Crystal & System & Functional & Remark & Result \\
\hline
gallium arsenide (GaAs) & Ga-site Bi, charge +2, atom: As with 3 Ga at 2.48 Å and 1 Bi at 2.70 Å, 2.7 Å from the defect & r2SCAN ΔSCF & such values missed their lab check; one k-point can split like atoms by about 0.3 eV; less sure, as charge may have moved towards the hole & core-level As 3d binding-energy shift (relative to the perfect crystal) 0.87 eV; final-state (screening) part of the As 3d shift (relative to the perfect crystal) -0.19 eV \\
AlH(N(CH$_{3}$)$_{2}$) adsorbate on the Al-terminated (10-11) surface of Ni$_{2}$Al$_{3}$ & - & r2SCAN+rVV10//rev-vdW-DF2 & the same calculation in rev-vdW-DF2 missed its lab check & formation energy (against Al(s), CH4(g), NH3(g) and H2(g)) 0.41 eV \\
shorted FeCAP made of (001)-oriented Pca21 Hf$_{0.5}$Zr$_{0.5}$O$_{2}$ and Mo(110) electrodes & 8 cation planes thick, ordered alloy, bcc Mo strained to fit the film, single domain, polarization counted from cubic fluorite, with Si in place of all the outermost cations at its top interface & PBEsol on r2SCAN+rVV10 geometries & not checked against measurements; an interface reacted & difference between the polarities in the two interfaces' mean electron barrier (polarized up minus down) -0.32 eV \\
isolated slab with 6 metal-atom layers built from bulk ferroelectric Pca21 Hf$_{0.5}$Zr$_{0.5}$O$_{2}$ in the (001) orientation & polar axis c, Hf and Zr in alternate planes, 1×2 cell, with 2 × (OH⁻ added on the positive face and H⁺ added on the negative face), doped with 1 N for O and 1 F for O per 53 Å² cell, dopants in the middle layers & one-shot HSE06 on r2SCAN+rVV10 orbitals and geometries & not checked against measurements; sensitive to the arrangement of H; the k-mesh can miss a band edge & ionisation energy (polarization's positive face) 6.84 eV; ionisation energy (polarization's negative face) 6.13 eV; electron affinity (polarization's positive face) 2.21 eV; electron affinity (polarization's negative face) 1.50 eV; computed band gap (counting any surface states) 4.64 eV \\
Si$_{0.5}$Ge$_{0.5}$(100)-(2×1) with one H on each dimer atom, then H replaced by F at 6.5 per nm² & recoil ejection of Si from the surface, kick along the outward normal to the Si atom and not to its ligands, which has 3 Si-F and 1 Si-Ge bonds to the surface or its ligands and lies 0.98 Å below the highest atom, 1.22 nm² cell at 0 K & r2SCAN molecular dynamics & not checked against measurements & outward kinetic energy left to the SiF3 once it has escaped (estimated after a recoil of 5.487 eV) 0.92 eV; outward kinetic energy left to the SiF3 once it has escaped (estimated after a recoil of 5.665 eV) 1.18 eV; outward kinetic energy left to the SiF3 once it has escaped (estimated after a recoil of 7.314 eV) 1.90 eV; outward kinetic energy left to the SiF3 once it has escaped (estimated after a recoil of 12.19 eV) 2.82 eV \\
amorphous In-Ga-Zn-O (In:Ga:Zn = 1:1:4) & Ga atom (bonded to 4 O at 1.84 to 1.87 Å), pristine structure from quench run 5 & DFT (r2SCAN) & such values missed their lab check; a learned potential made the glass; the sign means little, as η is near 1 & quadrupole coupling C_Q of ⁷¹Ga 4.5 MHz; field-gradient asymmetry η 0.94 \\
β-Si3N4(0001) with 6.0 NH2 and 6.0 NH per nm² & band of the antisymmetric Si-C stretch of CH3 bonded to Si (mixed with the rock of CH3 bonded to Si; the lower in wavenumber of 2 such; one mode per cell) at the reacting site after the step N-H* + SiMe2(NMe2)2 → N-SiMe2(NMe2)* + HNMe2, 1.5 nm² cell & r2SCAN+rVV10 & such values missed their lab check in r2SCAN+rVV10; the product may have lower forms & harmonic wavenumber 676 cm-1; harmonic wavenumber with D in place of H 543 cm-1 \\
amorphous InGaZnO$_{4}$ (a-InGaZnO$_{4}$) & In atom (neighbours O at 2.13, 2.14 and 2.32 Å; nearest metal Zn at 2.88 Å; 2.36 Å from the defect) with the most spin in its sphere at an O vacancy holding one H (charge 0; as H on metal; the missing O was bonded to 3 In and 1 Zn; nearest metals Zn at 1.8 Å, In at 2.2 Å, In at 2.4 Å, In at 2.4 Å and Ga at 3.7 Å) & LAK on r2SCAN geometries & a learned potential made the glass; it may ionize in a larger cell; this form is never the stable one in HSE06 & net s spin on the atom (in its PAW sphere) 0.210 electrons; net p spin on the atom (in its PAW sphere) 0.065 electrons; net d spin on the atom (in its PAW sphere) -0.007 electrons \\